DFT results

bare TiN (100) substrate, Cl atom (bonded to Ti of the surface; one of 2 alike) of reacted Cl2 (split into 2 × Cl (on Ti)), coverage 0.86 per nm² | r²SCAN ΔSCF on r²SCAN+rVV10 geometries (remark: not checked against measurements; other products may be lower) | ΔE_B(Cl 2p3/2) vs. Cl bonded to Cl in Cl2(g), Φ of the adsorbate-free surface added -7.21 eV | initial-state part of the Cl 2p3/2 XPS chemical shift relative to chlorine bonded to one neighboring chlorine in Cl2 vapor (work function of the surface before adsorption added) -4.21 eV | screening contribution to the Cl 2p3/2 binding energy shift vs. Cl bonded to Cl in gaseous Cl2 (adsorbate-free surface work function added) -3.00 eV
bare (100)-oriented silicon surface with asymmetric dimers in a primitive (2×2) pattern, Pt atom (bonded to 4 C, and to Si of the surface) of intact adsorbed Pt(MeCp)Me3, coverage 0.85 per nm² | HSE06 ΔSCF on r²SCAN+rVV10 geometries (remark: its lab check passed, but had no case like this; partly dissociated, with a bond stretched by over 18%; its calibration, in a metal, may not carry over; at best metastable, as a reacted form is lower; less sure, as electrons probably drifted into a level that the hole pulls down; less sure for a transition metal in a compound) | Pt 4f7/2 binding energy (referenced to the vacuum level of the adsorbate-free surface, calibrated to one measured line) 78.53 eV